Computed values

Compound; Space group; Functional; Remark; ΔE_mix vs. C2/m Sn4HgSe5 and C2/m Pb4HgSe5 [meV per atom]
Sn2Pb2HgSe5; Cm; MACE-MPA-0 (machine-learned potential); doubtful: the cell and its end members may not have kept one structure; -0.168